Simulation summary

According to SevenNet-0 (machine-learned potential), NiCo$_{3}$Si$_{8}$ [Pm$\bar{3}$m, cubic] (16 GPa) has an average volume per atom of 11.9 Å³/atom.